According to B3LYP-D4/C-PCM with no outer waters, [Au(NO<sub>3</sub>)(OH)]− in water (linear, singlet, ligand bound by 1 O; ligand, in any protonation state: nitrate) has an interatomic distance from Au to the ligand's O donor atom of 2.072 Å and an Au–O distance to the hydroxido ligand of 1.999 Å.